Formula & Symmetry & System & Method & Remark & Result \\
\hline
ordered W$_{0.5}$Mo$_{4.5}$Ge$_3$ & C2, No. 5 & vanadium at the Mo position (6-fold site), 1 in 18 & vdW-DF-cx & doubtful: it includes the strain energy of another functional's geometry & substitution energy -0.77 eV \\
Hg$_3$SSe$_2$ (010) surface & Cc, No. 9 & 19.3 Å film & HSEsol & - & calculated VBM–CBM gap 0.57 eV \\
Sn$_4$Bi$_2$P & R$\bar{3}$m, No. 166 & v$_{Sn}$ (q = 0) (3-fold site), 28-atom cell, from the pure elements & OFR2 & doubtful: it includes the strain energy of another functional's geometry & E$_f$ 0.75 eV \\
SnGe$_2$ (001) surface & I4$_1$/amd, No. 141 & 13.5 Å film, hydrogen-capped & HISS & doubtful: this k-mesh is coarse for a metal & IP 4.94 eV \\
NaSr3Sb2H & Immm & (100) surface, 11.8 Å film & BEEF-vdW & - & electron work function 3.47 eV \\
ordered GaP$_{0.25}$As$_{0.75}$ & Cm, No. 8 & As$_{Ga}$ (q = 0) (site 1 of 8), 32-atom cell & r2SCAN & - & mean outward NN displacement Δr around the defect 0.134 angstrom; maximum displacement of a host atom from its unrelaxed position 0.186 angstrom \\
CoNi$_5$In$_2$ & I4/mmm, No. 139 & - & RPA@PBEsol & doubtful: it includes the strain energy of another functional's geometry & alloy formation enthalpy from the Pm$\bar{3}$m parent compounds Ni$_3$In and Co$_3$In -7.114 meV per atom \\
VMo$_4$Ge$_3$ & C2/c, No. 15 & Va$_{Ge}$ (q = 0) (next to 2 Ge and 8 Mo), 32-atom cell & r²SCAN+SOC & - & mean density of states in a window of roughly ±0.4 eV centred on E$_F$ 0.654 states/eV per atom \\
TlCdZrF$_7$ & Cmcm, No. 63 & In$_{Cd}$, 1 in 4 & r2SCAN & - & total magnetization of the cell 1 Bohr magnetons; maximum site-projected spin moment 0.311 Bohr magnetons \\
UPd2Ge2 & I4/mmm & (100) surface, 8.2 Å film & LDA & not the ground state & total magnetic moment per atom 0.53 μ_B/atom \\
Sr$_2$LaMg$_3$Pd$_6$Hg$_3$ & F222, No. 22 & - & AM05 & doubtful: it includes the strain energy of another functional's geometry & alloy formation enthalpy from the I$\bar{4}$m2 parent compounds SrMgPd$_2$Hg and LaMgPd$_2$Hg 5.163 meV per atom \\
tetragonal Co$_2$CeP$_2$ & I4/mmm, #139 & neutral missing Ce atom, 25-atom simulation cell & r2SCAN & doubtful & mean density of states in a window of roughly ±0.4 eV centred on E$_F$ 0.700 states/eV per atom; spin polarization near E$_F$ -22.13 %; total magnetization of the cell 6.699 Bohr magnetons; maximum site-projected spin moment 0.923 Bohr magnetons \\
ScPdCuSn (110) surface & F$\bar{4}$3m, No. 216 & 4.5 Å film & MVS & - & mean density of states in a window of roughly ±0.2 eV centred on E$_F$ 0.565 states/eV per atom \\
beta-plutonium(III) oxide & - & - & vdW-DF2 & - & total magnetic moment per atom 2.00 μ_B/atom \\
NaPoSe$_2$ & I4$_1$/amd, No. 141 & Se$_{Na}$ (q = 0), 32-atom cell, from the pure elements & r2SCAN & doubtful & E$_f$ 3.99 eV \\
GeCr$_2$VSe$_2$S$_4$ & P1, No. 1 & - & PBEsol & - & average bond length from S to its 4 closest atoms 2.427 angstrom \\
Ta$_5$Pt (110) surface & C2/m, No. 12 & 6.3 Å film & EAM (force field) & - & specific surface energy 2.30 J m-2 \\
Ba$_2$Au & I4/mmm, No. 139 & Ca$_{Ba}$, 1 in 18 & HSE06 & - & substitution energy 0.11 eV \\
Bi$_2$Sb$_4$Se$_3$Te$_6$ & P1, No. 1 & S$_{Se}$ (next to 1 Bi and 5 Sb), 1 in 6 & rSCAN & doubtful: it includes the strain energy of another functional's geometry & substitution energy 0.09 eV \\
ordered Hg$_{0.25}$Zn$_{0.75}$S$_{0.75}$Se$_{0.25}$ (11$\bar{2}$0) surface & R3m, No. 160 & 3.9 Å film & r2SCAN & - & specific surface energy 0.31 J m-2 \\
Sr3SeTe2 & Immm & (001) surface, 6.9 Å film & PBEsol & - & electron affinity 2.91 eV \\
La$_2$Sb (001) surface & Pnma, No. 62 & 5.2 Å film & PBEsol & - & electron work function 2.99 eV \\
La$_2$Pt$_3$NiIn$_2$ & P3m1, No. 156 & In$_{Ni}$ (q = 0), 32-atom cell & HSE06 & - & mean density of states in a window of roughly ±0.4 eV centred on E$_F$ 0.440 states/eV per atom \\
SrIr2O6 & P-31m & - & TPSS & - & mean density of states in a window of roughly ±0.4 eV centred on E$_F$ 0.634 states/eV per atom; spin polarization near E$_F$ 7.91 %; maximum site-projected spin moment 0.548 Bohr magnetons \\
β-magnesium orthosilicate & - & Pb$_{Si}$, 1 in 8 & PBEsol & - & substitution energy 6.91 eV \\
Cs3KS2 & P-4m2 & neutral K vacancy, 24-atom cell & TASK & - & total magnetization of the cell 1 Bohr magnetons; maximum site-projected spin moment 0.097 Bohr magnetons \\
La3Te2S & P-3m1 & (10-10) surface, 11.2 Å film & r²SCAN+SOC & - & calculated VBM–CBM gap 0.00 eV \\
NiAuSn$_4$ (101) surface & P4/mmm, No. 123 & 14.9 Å film & HSE06 & doubtful & mean density of states in a window of roughly ±0.2 eV centred on E$_F$ 0.391 states/eV per atom \\
YAlC (110) surface & Cmcm, No. 63 & 9.7 Å film & rMS-RPBEl & - & electron work function 2.93 eV \\
rock-salt scandium monosulfide & Fm$\bar{3}$m, No. 225 & - & HSE06 & - & mean density of states in a window of roughly ±0.4 eV centred on E$_F$ 0.395 states/eV per atom \\
Ti$_3$MoRh (001) surface & Cmcm, No. 63 & 4.4 Å film & r2SCAN & - & mean density of states in a window of roughly ±0.2 eV centred on E$_F$ 0.858 states/eV per atom \\
BaSn$_2$Te$_3$ (010) surface & P$\bar{1}$, No. 2 & 7.0 Å film & HSE12s & - & IP 5.31 eV \\